Computed values

compound & space group & case & functional & remark & result \\
\hline
the aqueous cleavage of the Sn-O bond of Sn(OH)F2-OSn(OH)3 (a cluster model of SnO2) by acid hydrolysis with H3O⁺ & - & 3 further explicit waters, etchant at 1 mol/L, hydrolysis & B3LYP-D4/C-PCM & this method missed its lab check; the metal has fewer neighbors than in many solids, so may react far more easily than its film; the metal may hold too few waters; ωB97M-V's barriers on metals are below measured ones; forms with a further bridge, which can be much lower, were left out & Gibbs energy rise at 25 °C (between the two points that set ωB97M-V's barrier) 56.7 kJ/mol \\
a-In-Zn-O (cation ratio In:Zn = 1:5) & - & Zn atom (bonded to 3 O and 1 H; to 4 O without the defect; 1.78 Å from the defect) at an O vacancy holding one H (charge -1; as H on metal; the missing O was bonded to 4 Zn; nearest metals Zn at 1.9 Å, Zn at 1.9 Å, Zn at 2.0 Å, Zn at 2.5 Å and In at 3.0 Å) & HSE06 on r²SCAN geometries & such values missed their lab check; a learned potential made the glass; it may ionize in a larger cell; metals trap two of the electrons, and in HSE06 such forms are almost never as stable as charge +1 & quadrupole coupling C_Q of ⁶⁷Zn 23.5 MHz \\
zincblende Si0.5Ge0.5 & - & Ag substitutional on Si, chemically ordered alloy, total spin moment of 2 μ_B in the -1 charge state and 1 μ_B in the -2 charge state & HISS & the spin is unsure; such barriers missed their lab check, and real ones can be far lower & Marcus capture barrier (electron capture at charge -1) 0.05 eV; Marcus capture barrier (hole capture at charge -2) 1.76 eV \\
aqueous Sc-O scission with OH⁻ as the etching species (Sc(OH)F(H2O)-OSc(OH)2(H2O) cluster for Sc2O3) & - & extra explicit H2O: 3, etchant: 1 mol/L, reaction type: hydrolysis & ωB97M-V/C-PCM//B3LYP-D4 & this method missed its lab check; the change with temperature is unreliable; the metal has fewer neighbors than in many solids, so may react far more easily than its film; the metal may hold too few waters; ωB97M-V's barriers on metals are below measured ones; forms with a further bridge, which can be much lower, were left out & log10 of the Eyring rate per bond in s⁻¹ (80 °C, 1 mol/L of etchant) 8.0 \\
low quartz (silica) & - & Sn substitutional on Si next to interstitial Li, charge 0, spin 1/2, about C1 symmetry, nucleus: O with 1 Si at 1.60 Å, 1 Li at 1.83 Å and 1 Sn at 2.11 Å, 2.11 Å from the atom with the most spin & r²SCAN on HSE06 geometries & the sign means little, as η is near 1 & quadrupole coupling eQVzz/h of ¹⁷O 3.07 MHz \\
N2H4* dissociating to NH2NH* + H* on Ru(10-15) at 1.2 chd/nm² & - & 1.69 nm² cell, chd: 1,3-cyclohexadiene & harmonic transition-state theory on optB88-vdW//rev-vdW-DF2 & the same calculation in rev-vdW-DF2 missed its lab check on clean surfaces' barriers; any barrier to entering the layer is left out & log10 of the reaction probability per collision from the gas (300 °C, if the layer doesn't block it) 0.0 \\
N on O's site near the interface of amorphous SiO2 on amorphous InGaZnO4 (model 2) & - & 1.5 Å into the amorphous InGaZnO4 from interface 1 & TASK & one site in one model; a metastable level in HSE06; the glass itself may hold the carrier; a nearby site is lower; a lower state of another sort isn't counted; includes a wider rearrangement of the stack; an unsure charge correction; the same calculation in HSE06 missed its lab check & transition level above valence band of amorphous InGaZnO4 (+3/+2) 0.61 eV \\
gaseous MoCl3(NCMe) & - & name: (acetonitrile)trichloromolybdenum & G0W0@ωB97X-D3(BJ)//ωB97X-D3(BJ) & not checked against measurements & binding energy of occupied level 13 (counted from the highest, with levels of like energy grouped) 16.7 eV; binding energy of occupied level 14 (counted from the highest, with levels of like energy grouped) 17.5 eV; binding energy of occupied level 15 (counted from the highest, with levels of like energy grouped) 18.9 eV; binding energy of occupied level 16 (counted from the highest, with levels of like energy grouped) 23.7 eV; binding energy of occupied level 17 (counted from the highest, with levels of like energy grouped) 24.0 eV; binding energy of occupied level 18 (counted from the highest, with levels of like energy grouped) 26.4 eV \\
vanadium disilicide (VSi2) & P6222, #180 & P trapped at a vacancy of V, 8 Si and 4 V around P, after a single Si atom has migrated from its regular site to one normally occupied by V & r²SCAN+rVV10 on rescaled r²SCAN geometries & not checked against measurements & binding energy of interstitial P to the vacancy (positive if they attract, without zero-point energy) 3.03 eV; binding energy of interstitial P to the vacancy (positive if they attract, with zero-point energy from r2SCAN) 3.05 eV \\
OH–Si(111) with 100% coverage of the atop sites & - & Zr atom (in Cl3Zr; bonded to 3 Cl, and to 3 O of the surface) of reacted ZrCl4 (split into Cl3Zr (on O) and Cl (with no bond to the surface)), 0.87 nm⁻² coverage & r²SCAN on r²SCAN+rVV10 geometries & an idealized termination; other products may be lower; less sure, as electrons probably drifted into a level that the hole pulls down & Bader charge of Zr (with the core hole, counting its charge) 2.41 e; adsorbate's gain of Bader electrons with the core hole (which overstates the charge transfer) 0.42 \\
monoclinic (P21/c) Hf0.25Zr0.75O2 with Gd on 6.25% of the cation sites and compensating vacancies on 1.56% of the O sites & - & stress-free, one quasi-random Zr23Hf7Gd2O63 cell & r²SCAN+rVV10 & - & mean static permittivity (at fixed strain) 18.9; lowest principal static permittivity (at fixed strain) 15.9; middle principal static permittivity (at fixed strain) 19.5; highest principal static permittivity (at fixed strain) 21.2 \\
4H-silicon carbide & P63mc, #186 & Mo substitutional on Si, 4H polytype, quasi-cubic silicon site, q = +1, 1 unpaired spin & hybrid DFT (HSE06) & rough, as its electronic state depends on the k-points; the force constants are rough & on-site force constant of Mo (softest direction) 21.1 eV/Å²; on-site force constant of Mo (intermediate direction) 25.7 eV/Å²; on-site force constant of Mo (stiffest direction) 34.1 eV/Å² \\
a Zn vacancy near the interface of amorphous HfO2 on amorphous InGaZn4O7 & - & 2.2 Å into the amorphous InGaZn4O7 from interface 1 & TASK & one site in one model; the glass itself may hold the carrier; the defect moves or rebonds away from this site; includes a wider rearrangement of the stack; a lower state of another sort isn't counted; the same calculation in HSE06 missed its lab check & transition level above valence band of amorphous InGaZn4O7 (+1/-2) 0.42 eV \\
Pca2_1 Hf0.5Zr0.5O2 (100) slab in vacuum (6 cation layers) & - & Ps ∥ c, alternate-plane Hf/Zr order, 1 × (3 O substituted by 2 N) per face per 26 Å² cell & HSE06 on r²SCAN+rVV10 geometries & not checked against measurements; the bare film is only metastable & energy change from the bare film (per 3 O replaced by 2 N, taking up NH3 and giving off H2O, negative if favorable) 4.879 eV; change in ionisation energy from the bare film (from the bulk band edge, mean of both faces) 0.22 eV \\
bare Al(111) & - & O atom (in C4O4W; bonded to C; one of 4 alike) of the adsorbed product of the step W(CO)5* → W(CO)4* + CO* (earlier: W(CO)6 dissociates at its bond to CO), coverage 0.91 per nm² & PBEsol ΔSCF on r²SCAN+rVV10 geometries & its lab check passed, but had no case like this; the product may have lower forms; a charge-transfer final state, so the main line may lie higher & core-level O 1s binding energy (from the Fermi level, calibrated to one measured line) 532.35 eV \\
wurtzite AlN & P63mc & Hf on Al's site next to Zn on Al's site, charge -1, spin 1/2, about Cs symmetry, nucleus: N with 3 Al at 1.87 to 1.89 Å and 1 Hf at 2.13 Å, 2.13 Å from the atom with the most spin & DD-PBE0 on HSE06 geometries & - & quadrupole coupling eQVzz/h of ¹⁴N 0.59 MHz; net spin on the atom (in its Voronoi cell) 0.052 electrons \\
SiH3SiH2(ads) on TiSi2(111) (C54 phase, Si-terminated, precovered with C6H6 at 1.7 × 10¹⁴ cm⁻²) & - & slab cell with a surface area of 1.82 nm² & optB88-vdW//rev-vdW-DF2 & the same calculation in rev-vdW-DF2 missed its lab check on clean surfaces & formation energy (against SiH4(g) and H2(g)) -0.60 eV \\
In-Ga-Zn oxide (amorphous, 1:4:1 metal atomic ratio) & - & O atom (bonded to 1 In and 2 Ga; 3.42 Å from the defect) at an O vacancy (charge 0; the missing O was bonded to 1 In, 2 Ga and 1 Zn; nearest metals Ga at 1.5 Å, Zn at 1.7 Å, Ga at 2.3 Å, In at 2.3 Å and Ga at 3.5 Å) & LAK on r²SCAN geometries & such values missed their lab check; a learned potential made the glass & quadrupole coupling C_Q of ¹⁷O 4.80 MHz \\
initially bare Mo(100), after adsorbing 15.2 H per nm² & - & 0.79 nm² cell & r²SCAN+rVV10 & r2SCAN+rVV10's magnetism here may be an artefact & mean Bader charge (added H bonded to 2 Mo) -0.40 e; mean H-Mo bond length (added H bonded to 2 Mo) 1.862 Å \\
Ge & Fd-3m & ordered alloy with O on 1 of 16 Ge sites, neutral Ge15O cell of symmetry Imm2, in shear on (111) along [11-2], other stresses relaxed & RPBE & the cell distorts with no load, and only one orientation of that was followed & true shear stress (at 21% shear strain) 3.50 GPa; true shear stress (at 24.5% shear strain) 3.55 GPa; true shear stress (at 28% shear strain) 3.50 GPa; true shear stress (at 31.5% shear strain) 3.29 GPa \\
HfSiO4 & I41/amd & Al on Si's site next to a vacancy of O, charge 0, spin 1/2, about Cs symmetry, nucleus: O with 1 Si at 1.65 Å and 2 Hf at 2.15 to 2.24 Å, 3.85 Å from the atom with the most spin & PBEsol on HSE06 geometries & - & isotropic ¹⁷O hyperfine coupling a -11.1 MHz; axial ¹⁷O hyperfine coupling b (A∥ = a + 2b) -1.96 MHz; net spin on the atom (in its Voronoi cell) 0.051 electrons \\
c-indium(III) oxide & - & Ge substitutional on In next to a Mg substitutional on In, 0 charge state, at the In site coordinated by 6 O (2.18 Å) and the one coordinated by 6 O (2.13–2.23 Å) & DFT (r2SCAN) & - & Bader charge of O (mean over 2 atoms 3.4 Å from the defect's centre) -1.28 e; Bader charge of O (one atom 3.6 Å from the defect's centre) -1.34 e; Bader charge of In (one atom 3.9 Å from the defect's centre) 1.94 e; Bader charge of In (one atom 4.5 Å from the defect's centre) 1.93 e \\
protolytic elimination of HCl from WO2(CH3O)Cl + CH3OH to form WO2(CH3O)2 in the gas phase & - & - & r²SCAN-D4//ωB97X-D3(BJ) & the same calculation in ωB97M-V missed its lab check on activation energies; the saddle lies below the separated products & activation enthalpy at 298 K (from separated reactants, singlet path) 5.8 kJ/mol \\
clean W(100) & - & one impact of a neutral 25 eV He atom, θ = 0° from the surface normal, impact parameter b = 1.45 Å (W, top layer) and 1.35 Å (W, depth 1.5 Å), T_slab = 0 K, depth = 0 at the topmost host atom, negative above & r²SCAN molecular dynamics & one trajectory, not a mean & distance from the projectile to its nearest atom (at 12.1 fs) 1.54 Å; distance from the projectile to its nearest atom (at 14.4 fs) 1.39 Å; distance from the projectile to its nearest atom (at 25.6 fs) 1.07 Å; distance from the projectile to its nearest atom (at 56.6 fs) 1.34 Å; distance from the projectile to its nearest atom (at 134.8 fs) 1.84 Å; distance from the projectile to its nearest atom (at 258.9 fs) 1.46 Å \\